DFT results

Within r²SCAN+SOC, La8Bi2As3PTe2 (C2/m) (remark: doubtful: it includes the strain energy of another functional's geometry) is found to have an enthalpy of mixing ΔH_mix from the P2/m end members La4BiAs2Te and La4BiP2Te of 0.452 meV/atom.